DFT results

crystal, theory, ΔEg(ZPR) at fixed lattice constants [meV], electron–phonon renormalisation of the band gap at 300 K without thermal expansion [meV]
NaCl-type CsH, PBEsol's harmonic phonons, -307, -284